DFT results

When a Zn monomer on Mo(100) is calculated with transition-state theory on RPBE with PBEsol's prefactor (remark: the same calculation in r2SCAN+rVV10 missed its lab check on barriers), the rate constant k$_{hop}$(25 °C) per path, easiest direction is 620 s⁻¹, the rate constant k$_{hop}$(100 °C) per path, easiest direction is 60000 s⁻¹, the rate constant k$_{hop}$(250 °C) per path, easiest direction is 1.1e+07 s⁻¹ and the rate constant k$_{hop}$(400 °C) per path, easiest direction is 2e+08 s⁻¹.